Calculated properties

AFQMC on the volume (with the RPA's size correction and r²SCAN's curve) run on Ga3AlN4 in Pm finished: B0 (AFQMC) = 191 GPa, AFQMC equilibrium volume = 11.21 Å^3/atom